Computed values

When triclinic intermetallic Rh₄Ir₆NiRu in #2 is calculated with PET-OMat-S (machine-learned potential) (remark: without LO-TO splitting), the highest phonon wavenumber at q = 0 (without LO–TO splitting) is 223 cm^-1.

When LiZnBN2 in I-4m2 is calculated with LDA (remark: without LO-TO splitting), the highest phonon wavenumber at q = 0 (without LO–TO splitting) is 1747 cm^-1.

We ran HSE on HfPdGa in P-62m (remark: without LO-TO splitting) and found that its highest phonon wavenumber at q = 0 (without LO–TO splitting) is 215 cm^-1.

We ran SevenNet-l3i5 (machine-learned potential) on tetragonal LuGaH₄F₂ in #139 (remark: without LO-TO splitting) and found that its highest phonon wavenumber at q = 0 (without LO–TO splitting) is 1907 cm^-1.

When BaAg2AlTe4 in I-42m is calculated with PET-MAD-S 1.6 (machine-learned potential) (remark: without LO-TO splitting), the highest phonon wavenumber at q = 0 (without LO–TO splitting) is 304 cm^-1.

When rhombohedral CdH₁₂TeO₉ in #146 is calculated with MACE-MPA-0 (machine-learned potential) (remark: without LO-TO splitting), the highest phonon wavenumber at q = 0 (without LO–TO splitting) is 3233 cm^-1.

We ran GGA-PBEsol on hexagonal intermetallic ZrNbGa₄ in #191 (remark: without LO-TO splitting) and found that its highest phonon wavenumber at q = 0 (without LO–TO splitting) is 224 cm^-1.

When In2GaAl2As5 in I-4m2 is calculated with GGA-PBEsol (remark: without LO-TO splitting), the highest phonon wavenumber at q = 0 (without LO–TO splitting) is 364 cm^-1.

When monoclinic BiSbSeTe₂ in #5 is calculated with PET-OMAD-S (machine-learned potential) (remark: without LO-TO splitting), the highest phonon wavenumber at q = 0 (without LO–TO splitting) is 178 cm^-1.

When triclinic C₂₆H₁₂Se₈ in #2 is calculated with PET-MAD-S 1.6+D3(BJ) (machine-learned potential) (remark: without LO-TO splitting), the highest phonon wavenumber at q = 0 (without LO–TO splitting) is 3223 cm^-1.

We ran r²SCAN on tetragonal intermetallic MoFe₂Ni₅ in #139 (remark: doubtful; without LO-TO splitting) and found that its highest phonon wavenumber at q = 0 (without LO–TO splitting) is 288 cm^-1.

We ran PET-MAD-S 1.6 (machine-learned potential) on tetragonal Mg₂AuGaSe₄ (magnesium gold gallium selenide) in #121 (remark: without LO-TO splitting) and found that its highest phonon wavenumber at q = 0 (without LO–TO splitting) is 283 cm^-1.